## InAl4AsSb4 in R3m, no. 160
PBEsol results
formation energy: -0.1 eV atom⁻¹